DFT results

According to r2SCAN, crystalline GaP (F-43m) containing 6.25 S_P impurities per hundred P sites (1.5×10²¹ cm⁻³) (neutral dopants in a periodic supercell, undoped r2SCAN lattice parameters, without SOC) (remark: not checked against measurements; the sampled k-points may miss some valleys) has a Fermi level above the conduction band edge of 0.299 eV.

According to HISS, a complex of N at the O position and Zn on the Ga site in InGaZnO4 (P2/m) (cation-ordered structure, O site coordinated by 2 Ga + 2 Zn (mean distance 2.03 Å), total magnetic moment 1 μB for q = -1 and 0 μB for q = -2) (remark: the pair isn't bound at some charges; this method missed its lab check) has a transition level above valence band (-1/-2) of 3.33 eV and a transition level below conduction band (-1/-2) of 0.71 eV.